Computed values

PBEsol on HSE06 geometries run on corundum (alumina), Ir_i center, charge -2, spin 1/2, about C1 symmetry, nucleus: Ir with 4 Al at 2.21 to 2.53 Å and 4 O at 2.28 to 2.51 Å, part of the defect and with the most spin (remark: transition-metal guests' couplings missed their lab check; a lower, rearranged state exists; the orbital term is left out, and may be large; the isotropic part lacks core polarization) finished: anisotropic ¹⁹³Ir hyperfine constant b (A∥ = a + 2b) = 12.8 MHz
PBEsol on HSE06 geometries run on 4H-silicon carbide [P6_3mc, #186], Ir_Si center, 4H polytype, charge 0, spin 1/2, on the hexagonal site of Si, about Cs symmetry, nucleus: Ir with 4 C at 1.99 to 2.05 Å, part of the defect and with the most spin (remark: transition-metal guests' couplings missed their lab check; the orbital term is left out, and may be large; the isotropic part lacks core polarization) finished: anisotropic ¹⁹³Ir hyperfine constant b (A∥ = a + 2b) = 22.6 MHz
PBEsol on HSE06 geometries run on beta-silicon nitride, Ir_i center, charge +2, spin 1/2, about Ci symmetry, nucleus: Ir with 6 N at 2.26 to 2.54 Å, part of the defect and with the most spin (remark: transition-metal guests' couplings missed their lab check; the orbital term is left out, and may be large; the isotropic part lacks core polarization) finished: anisotropic ¹⁹³Ir hyperfine constant b (A∥ = a + 2b) = 17.6 MHz